Simulation summary

orthorhombic Ni4AlSi in No. 26
functional: r2SCAN
formation enthalpy: -0.5 eV per atom

NaAlSe2 in I4/mcm
functional: r2SCAN+rVV10
formation enthalpy: -1.2 eV per atom

monoclinic calcium aluminum silicon nitride in No. 7
functional: r2SCAN
net spin moment: 0.0 Bohr magnetons per atom

BaLaH5 in I41md
functional: r2SCAN
net spin moment: 0.0 Bohr magnetons per atom

rhombohedral sodium germyl in No. 160
functional: HSE06
calculated minimum direct energy gap: 3.51 eV

BaTiSi3O9 in P-6c2
functional: G0W0 with the Bethe-Salpeter equation (from r2SCAN)
calculated optical band gap (G0W0-BSE): 4.51 eV
lowest direct exciton energy (G0W0+BSE): 4.54 eV
calculated exciton binding energy Eb accounted for in the optical band gap: 1.65 eV

elpasolite K2NaFeF6
functional: r2SCAN+U
cell volume per atom: 14 Å3/atom

rhombohedral Mn2FeNbO6 in No. 146
functional: r2SCAN+U
cell volume per atom: 11 Å3/atom

trigonal Li7NS2 in No. 164
functional: PBE
net spin moment: 0.0 Bohr magnetons per atom

tetragonal Mn2MoO5 in No. 141
functional: r2SCAN+U
formation energy with respect to competing phases: 110 meV atom⁻¹

monoclinic La2CrVO6 in No. 14
functional: HSE06
formation enthalpy: -3.2 eV per atom

tetragonal LiNiP in No. 129, spin-restricted
functional: r2SCAN
formation enthalpy: -0.7 eV per atom

orthorhombic TlMgBr3 in No. 62
functional: r2SCAN+rVV10
calculated electronic band gap: 3.8 eV

orthorhombic CaMn2SbN in No. 63
functional: r2SCAN
cell volume per atom: 18 Å3/atom

YRhIrSi2 in P4/nmm
functional: r2SCAN
cell volume per atom: 17 Å3/atom

InCrSe3 in P-3m1
functional: r2SCAN+rVV10
formation enthalpy: -0.7 eV per atom

CeRhPt2 in P-3m1
functional: r2SCAN
net spin moment: 0.0 Bohr magnetons per atom

tetragonal RuCdSn4 in No. 140
functional: r2SCAN
net spin moment: 0.0 Bohr magnetons per atom

hexagonal YAuGe in No. 186
functional: r2SCAN
bulk elastic modulus: 100 GPa

orthorhombic La3Au4Ge4 in No. 71
functional: r2SCAN
cell volume per atom: 23 Å3/atom

orthorhombic silver(I) perrhenate in No. 63
functional: HSE06
calculated minimum direct energy gap: 3.78 eV

monoclinic Au2ReCl6 in No. 13
functional: r2SCAN+rVV10
crystallographic density Dx: 5.99 g/cm3
formation energy with respect to competing phases: 25 meV atom⁻¹
cohesive energy per atom: 3.23 eV per atom

trigonal Rb2Mn3Cl8 in No. 164
functional: r2SCAN+rVV10
formation enthalpy: -1.8 eV per atom

Lu2TeO6 in P21212
functional: PBE
net spin moment: 0.0 Bohr magnetons per atom